r2SCAN+U gives triclinic Zn3Cr4(PO4)6 (P-1) an energy of formation of -2.39 eV per atom.